{"compound": "FrLiPo", "space_group": "P4/nmm, no. 129", "system": "(100) surface plane, 7.7 Å thick film", "method": "HSE06", "theoretical band gap [eV]": 1.87}